Simulation summary

SiH3SiHSiH3* dissociation into SiH3SiH* and SiH3* on the Si/Ti-terminated Ti5Si3(0001) surface | rev-vdW-DF2 (remark: this method missed its lab check; the program warned about an electronic state; the barrier may be far too high, as the top wasn't joined to the reactant; no saddle, as the path falls straight to the products) | barrier along the proposed path, relative to the adsorbed reactant 0.39 eV